Calculated properties

PBEsol run on BaTeSe₂ (space group P4mm, no. 99) (remark: doubtful: the k-mesh, or the interpolation on it, may be too coarse) finished: density of states within about 0.4 eV of the Fermi energy = 0.133 states/eV per atom